Calculated properties

## tetragonal Sc3TaH8 in I4/mmm, (213) slab
DFT-r2SCAN results
specific surface energy: 1.50 J m⁻²

## hexagonal MoNiP in P-62m
DFT-r2SCAN results
magnetic moment: 0.00 μ_B/atom